Simulation summary

Within r²SCAN+rVV10, Tl3ErBi2Se6 [C2/m] is found to have an EFG V_zz (Bi) of -3.11 ×10²¹ V/m², a (V_xx − V_yy)/V_zz at the Bi site of 0.03, a magnitude of the Bi quadrupole coupling constant of 31.7 MHz and a highest Bi NQR frequency of 5.28 MHz.

CsTlRuO4 [I-4] was studied in r²SCAN+rVV10, where its EFG V_zz (Cs) equals 8.61 ×10²¹ V/m², its (V_xx − V_yy)/V_zz at the Cs site equals 0.00, its magnitude of the Cs quadrupole coupling constant equals 0.714 MHz, its highest Cs NQR frequency equals 0.153 MHz, its EFG V_zz (Tl) equals 8.89 ×10²¹ V/m² and its (V_xx − V_yy)/V_zz at the Tl site equals 0.00.

Within r²SCAN+rVV10, K2TlAs [Pbcm] is found to have an EFG V_zz (Tl) of 38.1 ×10²¹ V/m², a (V_xx − V_yy)/V_zz at the Tl site of 0.35, an EFG V_zz (As) of 7.22 ×10²¹ V/m², a (V_xx − V_yy)/V_zz at the As site of 0.68, a magnitude of the As quadrupole coupling constant of 54.3 MHz and a highest As NQR frequency of 29.2 MHz.

U3Cu4Ge4 [Immm, no. 71] was studied in DFT (r2SCAN), where its EFG V_zz (Cu) equals -2.19 ×10²¹ V/m², its (V_xx − V_yy)/V_zz at the Cu site equals 0.51, its magnitude of the Cu quadrupole coupling constant equals 11.7 MHz and its highest Cu NQR frequency equals 6.08 MHz.

Within DFT (r2SCAN), Zr2V2FeCo [Amm2] is found to have an EFG V_zz (Fe) of -1.08 ×10²¹ V/m², a (V_xx − V_yy)/V_zz at the Fe site of 0.65, an EFG V_zz (Co) of -1.99 ×10²¹ V/m², a (V_xx − V_yy)/V_zz at the Co site of 0.70, a magnitude of the Co quadrupole coupling constant of 20.3 MHz and a highest Co NQR frequency of 4.11 MHz.

Ca2Zn7Ga [P-4m2] was studied in DFT (r2SCAN), where its EFG V_zz (Ca) equals 1.00 ×10²¹ V/m², its (V_xx − V_yy)/V_zz at the Ca site equals 0.33, its magnitude of the Ca quadrupole coupling constant equals 0.989 MHz, its highest Ca NQR frequency equals 0.210 MHz, its EFG V_zz (Ga) equals -2.88 ×10²¹ V/m² and its (V_xx − V_yy)/V_zz at the Ga site equals 0.00.

Within r²SCAN+rVV10, CsAgScCl6 [C2] is found to have an EFG V_zz (Sc) of -1.82 ×10²¹ V/m², a (V_xx − V_yy)/V_zz at the Sc site of 0.62, a magnitude of the Sc quadrupole coupling constant of 9.71 MHz and a highest Sc NQR frequency of 1.99 MHz.

Within r²SCAN+rVV10, Ba3SbBO3 [P63/mmc, no. 194] is found to have an EFG V_zz (Sb) of -0.051 ×10²¹ V/m², a (V_xx − V_yy)/V_zz at the Sb site of 0.00, a magnitude of the Sb quadrupole coupling constant of 0.669 MHz, a highest Sb NQR frequency of 0.201 MHz, an EFG V_zz (B) of 2.67 ×10²¹ V/m² and a (V_xx − V_yy)/V_zz at the B site of 0.00.

Within DFT (r2SCAN), ScZrZnIn [Pmmm] is found to have an EFG V_zz (In) of -11.0 ×10²¹ V/m², a (V_xx − V_yy)/V_zz at the In site of 0.55, a magnitude of the In quadrupole coupling constant of 205 MHz and a highest In NQR frequency of 33.3 MHz.

Within DFT (r2SCAN), SrFe4As12 skutterudite is found to have an EFG V_zz (Sr) of 0.48 ×10²¹ V/m², a (V_xx − V_yy)/V_zz at the Sr site of 0.98, a magnitude of the Sr quadrupole coupling constant of 3.52 MHz, a highest Sr NQR frequency of 0.537 MHz, an EFG V_zz (Fe) of -7.29 ×10²¹ V/m² and a (V_xx − V_yy)/V_zz at the Fe site of 0.75.

FeAuAl2 [P4/mmm, no. 123] was studied in DFT (r2SCAN), where its EFG V_zz (Fe) equals -0.24 ×10²¹ V/m², its (V_xx − V_yy)/V_zz at the Fe site equals 0.00, its EFG V_zz (Al) equals -0.97 ×10²¹ V/m², its (V_xx − V_yy)/V_zz at the Al site equals 0.86, its magnitude of the Al quadrupole coupling constant equals 3.44 MHz and its highest Al NQR frequency equals 0.931 MHz.

NbSiO4 [I41/amd, no. 141] was studied in DFT (r2SCAN), where its EFG V_zz (Nb) equals 16.2 ×10²¹ V/m², its (V_xx − V_yy)/V_zz at the Nb site equals 0.00, its magnitude of the Nb quadrupole coupling constant equals 125 MHz, its highest Nb NQR frequency equals 20.8 MHz, its EFG V_zz (Si) equals -2.60 ×10²¹ V/m² and its (V_xx − V_yy)/V_zz at the Si site equals 0.00.